Computed values

Within PET-OMAD-S (machine-learned potential), a (11-20)-oriented TiNbC2 surface (R-3m, no. 166) (4.6 Å thick layer) is found to have a surface energy per unit area of 3.78 J/m^2.
Within SevenNet-l3i5 (machine-learned potential), a (10-10)-oriented delta-AuSn surface (P6_3/mmc, no. 194) (3.8 Å thick layer) is found to have a surface energy per unit area of 0.27 J/m^2.
Within DFT (LDA), a (010)-oriented FeNiB2 surface (P2_1/m, no. 11) (9.1 Å thick layer) (remark: doubtful: it includes the strain energy of another functional's geometry) is found to have a surface energy per unit area of 3.57 J/m^2.
Within PET-OMAD-S (machine-learned potential), a (010)-oriented AlIn5As6 surface (Cm, no. 8) (19.1 Å thick layer) is found to have a surface energy per unit area of 0.52 J/m^2.
a (010)-oriented PtNiGe2 surface (Pmc2_1, no. 26) (6.0 Å thick layer) was studied in PET-OMat-S (machine-learned potential), where its surface energy per unit area equals 1.44 J/m^2.
a (11-20)-oriented LiYGa4 surface (P-6m2, no. 187) (4.4 Å thick layer) was studied in SevenNet-0 (machine-learned potential), where its surface energy per unit area equals 0.79 J/m^2.
a (10-10)-oriented ZrTi2N3 surface (P-3m1, no. 164) (10.6 Å thick layer) was studied in BLYP (remark: doubtful: it includes the strain energy of another functional's geometry), where its surface energy per unit area equals 2.21 J/m^2.
The (100) surface of MnZnF2Cl2 (Cmmm) (13.6 Å film) was studied in PBEsol+U (remark: doubtful: it includes the strain energy of another functional's geometry), where its surface energy per unit area equals 0.30 J/m^2.
Within PET-OMat-S (machine-learned potential), a (11-20)-oriented ordered AlP0.5As0.5 surface (R3m, no. 160) (3.9 Å thick layer) is found to have a surface energy per unit area of 0.62 J/m^2.
a (010)-oriented In2GaP2As surface (Imm2, no. 44) (12.3 Å thick layer) was studied in DFT-PBEsol, where its surface energy per unit area equals 0.71 J/m^2.
Within DFT-PBE, the (100) surface of CsPbBr3 (I4/mcm) (15.9 Å film) (remark: doubtful: it includes the strain energy of another functional's geometry) is found to have a surface energy per unit area of 0.13 J/m^2.
Within DFT-PBEsol, a (001)-oriented AlN surface (Fm-3m, no. 225) (10.1 Å thick layer) is found to have a surface energy per unit area of 1.55 J/m^2.